First-principles data

DFT (LDA) predicts that HfO2:(Sc,Nb) in the polar Pca2₁ phase, on 3.12% and 3.12% of cation sites respectively (zero external stress, random alloy modelled by one Hf30ScNbO64 SQS) (remark: not checked against measurements) has a mean optical permittivity of 5.23.

DFT-r2SCAN predicts that the 15 non-hydroxyl O atoms (those within 4 Å of the defect) at interstitial H (charge +1; as a hydroxyl; nearest metals Ga at 2.3 Å, Zn at 2.5 Å, Zn at 2.7 Å, In at 2.8 Å and In at 3.5 Å) in amorphous InGaZnO4 (cooled at 270 K/ps) (remark: not checked against measurements; a learned potential made the glass; includes a lasting rearrangement of the glass; without the cell's charged background, about 0.2 eV higher per unit of positive charge) has a mean initial-state O 1s binding-energy shift (relative to the same atoms without the defect) of 0.07 eV.

LAK on r2SCAN geometries gives InGaZnO4 (R3m) with Ta on 11.1% of the Ga sites (1.4×10²¹ cm⁻³) (crystal with Ga and Zn in separate layers, periodic array of neutral dopants, at the undoped r2SCAN lattice, no spin-orbit coupling) (remark: not checked against measurements) a dopant scattering potential for electrons (rms matrix element times cell volume, between states 0.73 Å⁻¹ apart and 1.51 eV from the band edge) of 53 eV Å³.

PW6B95-D3(BJ)//ωB97X-D3(BJ) gives the reactant-side complex (HfCl4 + Si(NH2)3 → HfCl3 + SiCl(NH2)3, gas phase) (doublet; second reactant: a molecular model of a K centre, which is a threefold Si with an unpaired electron; surface modeled: silicon nitride) (remark: not checked against measurements; strong spin-orbit coupling is left out) an enthalpy at 298 K relative to the separated reactants of -141.8 kJ/mol.

LDA on r2SCAN geometries predicts that the CTB on (111) in boron nitride (space group F-43m) (rotation-type twin, normal tensile strain ε⊥ = 3%, enthalpy at the fixed stress of that strain) (remark: not checked against measurements) has a fault energy of 35.0 mJ/m².

DD-PBE0 on HSE06 geometries predicts that a missing arsenic atom paired with an interstitial hydrogen atom in zinc-blende gallium arsenide (charge +1, spin 1/2, about Cs symmetry, nucleus: Ga with 1 H at 1.60 Å and 3 As at 2.45 to 2.46 Å, 3.94 Å from the atom with the most spin) (remark: this charge is never the stable one) has a net spin on the atom (in its Voronoi cell) of 0.029 electrons.

PBE0-D3(BJ)/SMD//B3LYP-D4 predicts that the aqueous cleavage of the Zn-O bond of Zn(OH)(H2O)2-OSn(OH)3 (a cluster model of an oxide of In, Ga, Zn or Sn, such as IGZO or ITO) by oxalic acid (3 extra explicit H2O, [etchant] = 1 M, incoming ligand coordinates to the metal first) (remark: this method missed its lab check; the vibrations don't confirm a saddle; the metal has fewer neighbors than in many solids, so may react far more easily than its film; the metal may hold too few waters; ωB97M-V's barriers on metals are below measured ones; forms with a further bridge, which can be much lower, were left out) has a Gibbs energy barrier at 25 °C (largest rise from the reactants or any minimum reached first) of 32.7 kJ/mol and a log10 of the Eyring rate per bond in s⁻¹ (25 °C, 1 mol/L of etchant) of 7.1.

one-shot HSE06 on r2SCAN+rVV10 orbitals and geometries gives a free-standing (101) slab of tetragonal (P42/nmc) ZrO2 with 5 cation layers (clean slab, indexed to a 3.6 × 3.6 × 5.2 Å bulk cell) (remark: not checked against measurements) a surface energy (mean of both faces) of 1.16 J/m², an energy relative to the bulk monoclinic (P21/c) phase of 425.8 meV per cation and an energy of the crystal that it was cut from relative to the bulk monoclinic (P21/c) phase of 96.6 meV per cation.

r2SCAN+rVV10 predicts that lone copper atom on a free-standing one-layer 1T-PtSe2 membrane with two Se vacancies, one in each face and as near each other as possible (remark: this method missed its lab check) has a binding energy (at its deepest site, against the free atom, positive if bound) of 4.08 eV, an energy relative to bulk Cu (at its deepest site) of 0.06 eV and an energy relative to an adatom on the pristine sheet (at its deepest site) of -1.96 eV.

RPBE//rev-vdW-DF2 predicts that CHOH adsorbed on Mo(110) precovered with 5.3 Cl per nm² (1.12 nm² cell) (remark: the same calculation in rev-vdW-DF2 missed its lab check on clean surfaces) has a formation energy (against CH4(g), H2O(g) and H2(g)) of 2.18 eV.

DFT-HSE06 predicts that H_i in a-Ga-Zn-O (Ga:Zn = 5:1) (remark: a learned potential made the glass; probably too shallow; leaves out levels buried in the valence band) has a standard deviation over sites of the filled Kohn-Sham level of H (charge -1) of 0.19 eV.

ωB97M-V//ωB97X-D3(BJ) gives gaseous C2HCl3 (name: trichloroethylene) (remark: not checked against measurements) an anion vertical detachment energy of 2.89 eV.